Computed values

ZrHfO4 [Pc, No. 7], defect pair of Zr-site Al and Hf-site Ta, polar orthorhombic phase, Hf and Zr in alternate (001) planes, charge -1, spin 1/2, about C1 symmetry, nucleus: Zr with 7 O at 2.05 to 2.31 Å, 3.43 Å from the atom with the most spin | HSE06 (remark: hardly checked against measurements for such a metal; the isotropic part is numerically unsure by about 3 MHz; the isotropic part lacks core polarization) | principal ⁹¹Zr hyperfine value (smallest in size) -2.78 MHz | principal ⁹¹Zr hyperfine value (middle in size) -3.52 MHz | principal ⁹¹Zr hyperfine value (largest in size) -3.90 MHz
alpha-quartz SiO2 [P3221], Zr on Si's site next to interstitial O, charge +1, spin 1/2, about C1 symmetry, nucleus: Zr with 6 O at 1.89 to 2.52 Å, part of the defect, 2.32 Å from the atom with the most spin | HSE06 (remark: the isotropic part is numerically unsure by about 3 MHz; the isotropic part lacks core polarization) | principal ⁹¹Zr hyperfine value (smallest in size) 1.99 MHz | principal ⁹¹Zr hyperfine value (middle in size) 3.09 MHz | principal ⁹¹Zr hyperfine value (largest in size) 3.27 MHz
monoclinic ZrO2 [P21/c], Ca on Zr's site next to N on O's site, charge +2, spin 1/2, on the O site with 3 Zr at a mean 2.09 Å, about C1 symmetry, nucleus: Zr with 7 O at 2.03 to 2.27 Å and 1 N at 2.58 Å, 2.58 Å from the atom with the most spin | HSE06 (remark: the isotropic part is numerically unsure by about 3 MHz; the isotropic part lacks core polarization) | principal ⁹¹Zr hyperfine value (smallest in size) -9.34 MHz | principal ⁹¹Zr hyperfine value (middle in size) -10.6 MHz | principal ⁹¹Zr hyperfine value (largest in size) -13.8 MHz
β-Ga2O3 [C2/m, No. 12], defect pair of Ga-site Ca and Ga-site Zr, charge +1, spin 1/2, on the Ga site with 6 O at a mean 2.00 Å and the Ga site with 6 O at a mean 2.00 Å, about C1 symmetry, nucleus: Zr with 6 O at 1.96 to 2.18 Å, part of the defect, 5.15 Å from the atom with the most spin | HSE06 (remark: the isotropic part is numerically unsure by about 3 MHz; the isotropic part lacks core polarization) | principal ⁹¹Zr hyperfine value (smallest in size) -0.06 MHz | principal ⁹¹Zr hyperfine value (middle in size) 0.07 MHz | principal ⁹¹Zr hyperfine value (largest in size) 0.07 MHz
zircon-type ZrSiO4, vacant Zr site, charge -1, spin 1/2, about C1 symmetry, nucleus: Zr with 8 O at 1.98 to 2.38 Å, 2.38 Å from the atom with the most spin | HSE06 (remark: this charge is never the stable one; the state is in doubt; the isotropic part is numerically unsure by about 3 MHz; the isotropic part lacks core polarization) | principal ⁹¹Zr hyperfine value (smallest in size) 7.01 MHz | principal ⁹¹Zr hyperfine value (middle in size) 7.34 MHz | principal ⁹¹Zr hyperfine value (largest in size) 8.11 MHz
monoclinic HfO2 [P21/c, No. 14], defect pair of Hf-site Zr and a N interstitial, charge 0, spin 1/2, about C1 symmetry, nucleus: Zr with 7 O at 2.05 to 2.32 Å and 1 N at 2.73 Å, part of the defect, 2.73 Å from the atom with the most spin | HSE06 (remark: this charge is never the stable one; the isotropic part is numerically unsure by about 3 MHz; the isotropic part lacks core polarization) | principal ⁹¹Zr hyperfine value (smallest in size) 5.24 MHz | principal ⁹¹Zr hyperfine value (middle in size) 6.76 MHz | principal ⁹¹Zr hyperfine value (largest in size) 7.89 MHz